{"formula": "Ga on Si's site near the interface of SiO2 on the polar faces of Al0.25Ga0.75N", "case": "2.0 Å into the amorphous SiO2 from interface 2, the N face, (000-1), of Al0.25Ga0.75N against SiO2, at a site bonded to 1 N + 3 O", "xc": "DFT-HSE06", "remark": "one site in one model; this method missed its lab check", "transition level above valence band of Al0.25Ga0.75N (0/-1) [eV]": 1.21, "transition level below conduction band of Al0.25Ga0.75N (0/-1) [eV]": 2.51, "transition level above valence band of amorphous SiO2 (0/-1) [eV]": 2.07, "transition level below conduction band of amorphous SiO2 (0/-1) [eV]": 5.41}
{"formula": "interstitial oxygen in amorphous indium gallium zinc oxide (In:Ga:Zn = 2:3:1)", "xc": "DFT-r2SCAN", "remark": "a learned potential made the glass; not checked against measurements; it may sooner change its charge at some sites; a lower hop is often missed", "standard deviation over sites of the lowest single-hop barrier (charge -2, the spare oxide ion moves on) [eV]": 0.30}
{"formula": "amorphous oxide with a metal composition of In:Ga:Zn = 1:1:2", "case": "In atom (bonded to 6 O; 2.82 Å from the defect) at interstitial H (charge -1; as a hydroxyl; nearest metals Zn at 2.5 Å, Zn at 2.6 Å, Zn at 2.6 Å, Zn at 2.6 Å and In at 2.7 Å)", "xc": "LAK on r2SCAN geometries", "remark": "such values missed their lab check, which had only other elements; a learned potential made the glass; it may ionize in a larger cell; metals trap two of the electrons, and in HSE06 such forms are almost never as stable as charge +1; includes a lasting rearrangement of the glass", "quadrupole coupling C_Q of ¹¹⁵In [MHz]": -273}
{"formula": "LaSi2", "sg": "#141", "case": "Si monovacancy complexed with O at an interstitial site (V_Si–O_i)", "xc": "DFT-r2SCAN", "relaxation volume (216-site supercell) [Å³]": 2.4, "distance from the defect atom to the nearest Si atom [Å]": 1.70, "distance from the O defect atom to the center of the vacant site [Å]": 2.54, "Bader charge of the O defect atom [e]": -1.57}
{"formula": "wurtzite ZnO", "sg": "P63mc", "case": "Mn on Zn's site, charge +1, 4 unpaired electrons, no free-carrier scattering, averaged over directions", "xc": "HSE06 (partly with r2SCAN force constants) + T-matrix and Boltzmann transport", "remark": "the same calculation in r2SCAN missed its lab check on dopants that give free carriers; the defect's scattering is probably a little low; leaves out scattering by the defect's spin or reorientation; from a small supercell, whose images affect the defect strongly", "lattice thermal conductivity at 300 K (1e17 defects/cm³) [W/(m K)]": 54.1, "lattice thermal conductivity at 300 K (1e18 defects/cm³) [W/(m K)]": 53.9, "lattice thermal conductivity at 300 K (1e19 defects/cm³) [W/(m K)]": 51.5, "lattice thermal conductivity at 300 K (1e20 defects/cm³) [W/(m K)]": 38.3, "lattice thermal conductivity at 300 K (1e21 defects/cm³) [W/(m K)]": 15.6}
{"formula": "amorphous oxide with a metal composition of In:Ga:Zn = 2:1:2", "case": "O atom (bonded to 2 In and 2 Zn; 3.07 Å from the defect) at an O vacancy (charge +2; the missing O was bonded to 3 In and 1 Zn; nearest metals Zn at 2.0 Å, In at 2.2 Å, In at 2.6 Å, Zn at 2.8 Å and In at 3.2 Å)", "xc": "LAK on r2SCAN geometries", "remark": "such values missed their lab check; a learned potential made the glass", "quadrupole coupling C_Q of ¹⁷O [MHz]": 1.96}
{"formula": "hydroxylated m-HfO2(001) at a bridging OH coverage of 7.6 nm⁻²", "case": "C atom (bonded to 3 H and C; 4.4 Å above the adsorbate-free surface's top heavy atom) of intact adsorbed acetylacetone (enol), at a coverage of 0.95/nm²", "xc": "r2SCAN on r2SCAN+rVV10 geometries", "remark": "at best metastable, as a reacted form is lower", "Bader charge of C (ground state) [e]": 0.07, "Bader charge of C (with the core hole, counting its charge) [e]": -1.10, "adsorbate's gain of Bader electrons with the core hole (which overstates the charge transfer)": 0.10}
{"formula": "amorphous InZnO_x (In/Zn = 1/5)", "case": "Zn atom (with a share of the trapped electrons; neighbours O at 1.92, 2.01 and 2.01 Å; nearest metal In at 2.52 Å; 1.91 Å from the defect) at an O vacancy with one H 3.5 Å away (charge -1; as H on metal; the missing O was bonded to 1 In and 3 Zn; the metals nearest to the vacant site are In at 1.6 Å, Zn at 1.9 Å, Zn at 2.6 Å, Zn at 2.6 Å and Zn at 3.0 Å)", "xc": "DFT-r2SCAN", "remark": "a learned potential made the glass; metals trap two of the electrons, and in HSE06 such forms are almost never as stable as charge +1; includes a lasting rearrangement of the glass", "gain of s electrons in the atom's sphere (relative to the same atom without the defect)": 0.06}
{"formula": "theta-TaN", "sg": "P-6m2", "case": "S migration by the vacancy mechanism, path: the lowest for long-range travel within one plane, on N's site, paired with a vacancy of N", "xc": "DFT-PBEsol", "remark": "a rival form or path lies close; not checked against measurements", "migration barrier at a hydrostatic volume change of -1.5% [eV]": 4.592, "migration barrier at a hydrostatic volume change of +1.5% [eV]": 4.455, "migration barrier at -2% biaxial strain in the (001) plane [eV]": 4.656, "migration barrier at +2% biaxial strain in the (001) plane [eV]": 4.360, "migration barrier at -1% strain under uniaxial stress along [100] in the most favourable orientation [eV]": 4.461, "migration barrier at +1% strain under uniaxial stress along [100] in the most favourable orientation [eV]": 4.453}
{"formula": "alpha-quartz O2Si", "case": "Cu at an interstitial site complexed with substitutional Ga on the Si site (Cu_i–Ga_Si), charge +1, spin 1/2, about C1 symmetry, nucleus: Si with 4 O at 1.59 to 1.64 Å, 2.82 Å from the atom with the most spin", "xc": "r2SCAN on HSE06 geometries", "net spin on the atom (in its Voronoi cell) [electrons]": 0.002}
{"formula": "monoclinic HfO2(010) between Mo(110) electrodes with 5.6 more O per nm²", "case": "O atom (bonded to 4 Hf at 2.12 to 2.21 Å; 2.6 Å from the defect's centre; 4.2 Å into the monoclinic HfO2(010) from the electrode's outer plane) at N on O's site (4.5 Å into the monoclinic HfO2(010) from the electrode's outer plane) in a stack", "xc": "r2SCAN ΔSCF", "remark": "atoms' shifts narrowly missed their lab check; one small model of the interface; the oxide's binding energies are probably too high", "core-level O 1s binding energy (from the Fermi level, calibrated to one measured line) [eV]": 531.18}
{"formula": "clean (110)-oriented GaAs surface", "case": "reaction Zn(CH3)2(g) → ZnCH3* + CH3* (dissociative adsorption; ZnCH3 goes to the As atom and CH3 to the Ga atom) at two top atoms that face each other across a trough (bare Ga and bare As), 1.35 nm² supercell", "xc": "r2SCAN+rVV10", "remark": "this method missed its lab check on barriers", "activation barrier (from the adsorbed state) [eV]": 0.04, "transition-state energy (relative to the separated reactants) [eV]": -0.68, "reverse barrier [eV]": 0.25, "overall barrier (largest rise from any state to a later one) [eV]": 0.04}